Calculations on TiSn2GeO8 [P-1] with PBEsol yield an energy relative to the composition-weighted average of Sn3GeO8 and Ti3GeO8 in their C2/m forms of 12.21 meV/atom.